{"compound": "α-cuprous azide", "method": "BEEF-vdW", "calculated least direct gap [eV]": 2.22, "experiment": "band gap = 4.17 eV"}
{"compound": "Ba2ZnSi2O7", "space_group": "C2/c", "method": "r2SCAN+D3", "lattice constant a [Å]": 8.410, "lattice constant b [Å]": 10.695, "lattice constant c [Å]": 8.422, "cell angle β [degrees]": 111.22}